LiAt (F-43m, cubic) by the RPA on two polymorphs (on r2SCAN's orbitals) -> random-phase approximation (RPA) energy referenced to the alternative crystal structure 16 meV atom⁻¹
NiAs-type MgTe (P63/mmc) by the RPA on two polymorphs (on r2SCAN's orbitals) -> random-phase approximation (RPA) energy referenced to the alternative crystal structure 37 meV atom⁻¹
rock salt LiBr (Fm-3m, cubic) by the RPA on two polymorphs (on r2SCAN's orbitals) -> random-phase approximation (RPA) energy referenced to the alternative crystal structure 4 meV atom⁻¹